Calculated properties

With r2SCAN+rVV10, we obtain for a Si atom (in C6H18ClInSbSi2; bonded to 3 C and Sb; one of 2 alike) of the adsorbed product of the step O-InCl2* + Sb(SiMe3)3 → O-InCl(Sb(SiMe3)2)* + SiMe3Cl (earlier: InCl3 monomer binds at O-H and loses Cl as HCl) on SiO2(101) (α-cristobalite, single SiOH: 4.9 nm⁻²) (coverage 0.61 per nm²) (remark: the product may have lower forms) a Si-C bond length (min) of 1.86 Å, a distance from Si to its farthest bonded C neighbor of 1.87 Å, a bonded Si–Sb distance of 2.62 Å and a height z (z = 0 at the top heavy atom of the adsorbate-free surface) of 2.7 Å.